First-principles data

| formula | system | method | remark | result |
|---|---|---|---|---|
| initially clean β-Si3N4(10-10) with 1.5 N/nm² replaced by F (3 F per N) | removal of one surface atom as SiF4(g), 1.32 nm² supercell | RPBE//r²SCAN+rVV10 | not checked against measurements; a rebuilt layer, which a real surface needn't reach; an upper bound | removal energy of the most easily removed site found, with surface species providing any ligands 8.15 eV |
| V/N co-doped HfO2 (antipolar o-phase, Pbca, 3.12% V on cation sites, 1.56% N on anion sites) | fully relaxed Hf31VO63N supercell, one special quasi-random structure | r²SCAN+rVV10 | not checked against measurements | shortest lattice parameter of the pseudocubic cell 4.981 angstrom; bpc (apc ≤ bpc ≤ cpc) 5.041 angstrom; length of the longest pseudocubic cell edge 5.212 angstrom |
| Si(111):H (1 H per top Si) | etch step (*Si)3Si• + BCl3(g) → (*Si)3SiCl + BCl2(g) (the dangling bond taking Cl from BCl3), cell area 1.15 nm² | r²SCAN+rVV10 | its k-points omit Γ, so the gap may be too wide | vacuum-aligned HOMO level of the starting slab -5.06 eV; slab LUMO energy vs. vacuum before the reaction step -3.95 eV; highest occupied energy level of the slab relative to vacuum after the reaction step and removal of any gaseous product -5.25 eV |
| a-TiO2 with an OH site density of 4.1 sites/nm² | reaction Hacac → acac* + H* (by O-H scission; Hacac = acetylacetone (enol)), surface cell area 1.46 nm² | optB88-vdW//r²SCAN+rVV10 | not checked against measurements; one patch of a glass that a learned potential made | reaction energy with the products still adsorbed, referenced to the separated reactants -1.33 eV |
| CH3C(CH)CHC(CH2)CH2 adsorbed on Ru(10-15) | - | rev-vdW-DF2 | - | nearest-neighbour C_ads–Ru_surf distance 2.08 angstrom; d_max(C-C) within the adsorbate 1.50 angstrom |
| H at the Σ11 (113)[1-10] symmetric tilt grain boundary in fcc Ir | one solute atom per 0.86 nm² | RPBE | the same calculation in r2SCAN missed its lab check | solute trapping energy at the most stable trap site relative to an interstitial site in bulk Ir, negative if trapped -0.39 eV |
| a rearranged form of amorphous Al2O3 with OH, after replacing 0.9 OH per nm² by Br | 1.11 nm² cell | HSE06//r²SCAN+rVV10 | one patch of a glass that a learned potential made | Ev of the slab's upper half relative to E_vac -7.05 eV; conduction band minimum of the slab's upper half relative to vacuum -1.75 eV |
| layered hexagonal (held flat) GaN with Sc on 8.33% of the cation sites | clamped to the wurtzite phase's (0001) plane at 0% biaxial strain, one quasi-random Ga44Sc4N48 cell | HSE06 on r²SCAN+rVV10 geometries | this method missed its lab check | calculated band gap Eg (counting any defect levels) 3.27 eV |
| Mo(110)-(2×1)-O (θ = 1/2, 3-fold hollow sites) | C atom (bonded to 3 H and Al; one of 2 alike) of intact adsorbed AlMe3, coverage 0.89 × 10¹⁴ cm⁻² | r²SCAN on r²SCAN+rVV10 geometries | at best metastable, as a reacted form is lower | atoms-in-molecules (AIM) charge on C in the ground state -0.69 e; q_Bader(C) with the core hole (hole charge included) -1.35 e; ΔN_Bader of the adsorbate (core-hole state minus ground state, overestimates charge transfer) 0.27; initial-state C 1s CLS range over like atoms (max − min) 0.18 eV |
| formation of the SiClBr⁺/H⁻ ion pair in electron collisions with free SiHClBr molecules | - | PBE0-D3(BJ)//ωB97X-D3(BJ) | not checked against measurements | thermodynamic threshold energy at 0 K 10.76 eV |
| initially bare W(110), then modified (added H: 14.2 per nm²) | recoil ejection of W from the surface, kick along the outward normal to the W atom, which has 10 W-W and 3 W-H bonds to the surface and lies 1.10 Å below the highest atom, 0.85 nm² cell at 0 K | r²SCAN molecular dynamics | this method missed its lab check on differences between elements' cohesive energies; the free atom's calculated spin isn't the real one's; it probably has to squeeze past another atom; from the kinematics of one elastic head-on hit from behind, so not a sputtering threshold | kinematic minimum of the He ion energy for producing the threshold recoil 133 eV; kinematic minimum of the Ne ion energy for producing the threshold recoil 31.1 eV; kinematic minimum of the Ar ion energy for producing the threshold recoil 18.9 eV; kinematic minimum of the Kr ion energy for producing the threshold recoil 12.9 eV; kinematic minimum of the Xe ion energy for producing the threshold recoil 11.4 eV; threshold electron energy for knock-on ejection 590 keV |
| non-crystalline InGaZnO4 | H atom (neighbours Zn at 1.66 Å (which has 3 O), In at 2.00 Å (4 O); nearest O at 2.69 and 2.78 Å) at an O vacancy holding one H (charge +1; as H on metal; the missing O was bonded to 3 In and 1 Zn; nearest metals Zn at 1.8 Å, In at 2.1 Å, In at 2.4 Å, In at 2.5 Å and Ga at 3.6 Å) | HSE06 on r²SCAN geometries | such values missed their lab check, which had only other elements; a learned potential made the glass | nuclear quadrupole coupling constant C_Q of ²H 0.073 MHz; EFG tensor asymmetry 0.06 |